Compound & Space group & Functional & Ca-site bond length averaged over the 2 nearest neighbours [Å] \\
\hline
monoclinic CaH$_{4}$O$_{2}$BrCl & Cm, no. 8 & DFT-PBEsol & 2.291 \\